First-principles data

At the r²SCAN on HSE06 geometries level, a C_P-P_In pair in indium phosphide (InP) (net charge 0, electron spin 1/2, roughly Cs local symmetry) shows a summed spin population Σρ(C) of 0.06 electrons, a summed spin population Σρ(In) of 0.18 electrons and a summed spin population Σρ(P) of 0.77 electrons. According to r²SCAN+rVV10, the band of the antisymmetric Pt-C stretch of CH3 bonded to Pt (mixed with the skeletal bend at CH bonded to two C and Pt; 3 modes per cell) at the reacting site after the step Pt(MeCp)Me3 → C9H15Pt* + H* (Pt(MeCp)Me3 dissociates at a C-H bond of the ring's methyl) on Ru(0001), with a quarter layer of O in hcp hollows (2×2) (1.0 nm² cell) (remark: the product may have lower forms) has a d_avg of the bonds involved in the stretching mode of 2.053 Å, an interatomic force constant along the bond axis, from the Cartesian Hessian of 10.5 eV/Å² and a contribution of the assigned motion to the band of 60 %.